We ran r2SCAN+D3(BJ) on Mg₃I₅Cl (P31m, no. 157) and found that its average volume per atom is 32.8 Å³/atom.